Computed values

compound & functional & remark & adatom migration barrier for hopping in the most favourable direction [eV] & exchange diffusion barrier with a surface atom [eV] \\
\hline
single adsorbed ruthenium atom on (111)-oriented platinum strained 3% in biaxial tension & DFT (PBEsol) & not checked against measurements & 0.515 & 0.669 \\